At the r2SCAN+rVV10 level, La₈SiSe₄S₃ in R-3m, rhombohedral shows a nearest-neighbour bond length d(La–S) of 2.94 Å, a nearest-neighbour bond length d(La–Si) of 2.95 Å and a nearest-neighbour bond length d(La–Se) of 3.08 Å.
At the r²SCAN level, Ni₆CuAl₅ in Immm, orthorhombic shows a nearest-neighbour bond length d(Ni–Al) of 2.44 Å and a nearest-neighbour bond length d(Ni–Cu) of 2.49 Å.